Simulation summary

With r²SCAN, we obtain for the (001) surface plane of CaC2-type barium dioxide an E_surf of 0.3 J/m². Calculations on the (0001) surface plane of titanium niobium sulfide TiNb2S6 (P6_3/mcm, #193) (slab: large) with BEEF-vdW, on RPBE's structures yield an energy of adsorption Ead of hydrogen at the BEEF-vdW level of 0.12 eV. Calculations on O14P8W (R-3m, #166) with r²SCAN yield a formation enthalpy of -1.8 eV/atom. With HSEsol, we obtain for La6Sc4Ga3Al2BO24 (I-4) an average volume per atom of 12 A^3/atom.